rutile TiO2 supercell (16 formula units) containing 2 interstitial H plus 1 Sr substituting for Ti, space group P1, fully optimized lattice, most stable atomic arrangement found / DD-PBE0 on r2SCAN+rVV10 geometries (remark: not checked against measurements; the rutile cell can't hold a distortion that may lower it) / computed band gap 3.34 eV
Ba-doped monoclinic ZrO2 (P21/c) with Ba on 3.12% of cation sites and charge-compensating vacancies on 1.56% of O sites, on a (001) polar-phase template at -1% epitaxial strain, in its own energetically favored orientation, one Zr31BaO63 quasirandom configuration / r2SCAN meta-GGA (remark: not checked against measurements) / computed band gap (counting any defect levels) 4.20 eV
Zn-Si co-doped wurtzite Al0.67Sc0.33N with 4.17% Zn and 4.17% Si on the cation sites, no applied stress, one SQS realization with cell contents Al28Sc16Si2Zn2N48 / HSE06 hybrid DFT (remark: this method missed its lab check) / computed band gap (counting any defect levels) 4.23 eV
Zn-Si co-doped wurtzite AlN with 8.33% Zn and 8.33% Si on the cation sites, (0001) film, 0% biaxial strain, one Al40Zn4Si4N48 SQS / HSE06 on r2SCAN+rVV10 geometries (remark: this method missed its lab check) / computed band gap (counting any defect levels) 4.69 eV
ferroelectric orthorhombic (Pca2_1) HfO2 with 3.12% uncompensated oxygen vacancies (per O site), Hf32O62 supercell, +2% biaxial strain in the (111) film plane / DFT (PBEsol) (remark: not checked against measurements) / computed band gap (counting any defect levels) 1.21 eV
polar orthorhombic (Pca21) HfO2 with Ba on 6.25% of the cation sites and compensating vacancies on 3.12% of the O sites, stress-free, one quasi-random Hf30Ba2O62 cell, lowest unconstrained path found for polarization reversal in 32 formula units / HSE06 on r2SCAN+rVV10 geometries / computed band gap (at the transition state) 5.58 eV
wz-GaN with a cation-site Er concentration of 41.7%, no applied stress, one SQS realization with cell contents Ga28Er20N48 / DFT-LDA (remark: the same calculation in HSE06 missed its lab check; 4f levels left out) / computed band gap (counting any defect levels) 1.94 eV
monoclinic (P21/c) HfO2 with Al on 6.25% of the cation sites and compensating vacancies on 1.56% of the O sites, with the dopants filling adjacent cation planes in turn, normal to the polar phase's c axis, stress-free, Hf30Al2O63 cell / HSE06 on r2SCAN+rVV10 geometries (remark: not checked against measurements) / computed band gap (counting any defect levels) 5.71 eV